First-principles data

When an O atom (bonded to 3 Ga; 2.91 Å from the defect) at an O vacancy (charge +2; the missing O was bonded to 3 Ga; nearest metals Ga at 1.8 Å, Ga at 2.2 Å, Ga at 2.4 Å, Ga at 2.4 Å and Ga at 3.2 Å) in Ga2O3 in the amorphous phase is calculated with r2SCAN (remark: not checked against measurements; a learned potential made the glass; includes a lasting rearrangement of the glass; without the cell's charged background, about 0.2 eV higher per unit of positive charge; with the core hole its sign may differ), the initial-state O 1s binding-energy shift (relative to its element's mean in the defect-free film) is 0.20 eV and the initial-state O 1s binding-energy shift (relative to the same atom without the defect) is 0.22 eV.

We ran r²SCAN+rVV10 on the reaction P-O + HF → P-F + H-O of one molecule with one P-O bond in borophosphosilicate glass with three B and two P to 14 Si (modelled as Si28B6P4O75) (at one 1.56 Å bond picked as typical, with the attacked P bonded to 4 O, and the leaving O to 1 P and 1 Si at an angle of 151° to the bond, with the molecule beside it, before it reacts) (remark: the glass is a bond-switching model) and found that its Bader charge of the attacked P is 3.78 e, its Bader charge of the leaving O is -1.60 e, its Bader charge of the molecule's F is -0.80 e and its Bader charge of the transferred H is 0.76 e.

When a free-standing Hf0.5Zr0.5O2 slab (parent phase: polar orthorhombic Pca21, orientation: (011), cation layers: 8) (polar c axis, layer-by-layer Hf/Zr ordering, 3 adsorbed H2O per face per 37 Å² surface unit cell) is calculated with r²SCAN+rVV10 (remark: not checked against measurements; sensitive to the arrangement of H; the k-mesh can miss a band edge), the electron affinity (from the bulk band edge, polarization's positive face) is 0.94 eV and the electron affinity (from the bulk band edge, polarization's negative face) is 3.24 eV.

When the gas-phase reaction Ga(OtBu)3 → Ga(OH)(OtBu)2 + Me2C=CH2 is calculated with ωB97M-V//PBE0-D3(BJ) (remark: not checked against measurements), the activation enthalpy at 298 K (one step) is 244.6 kJ/mol, the Gibbs energy of activation at 298 K and 1 bar (one step) is 237 kJ/mol, the Gibbs energy of activation at 500 K and 1 bar (one step) is 232 kJ/mol and the Gibbs energy of activation at 700 K and 1 bar (one step) is 227 kJ/mol.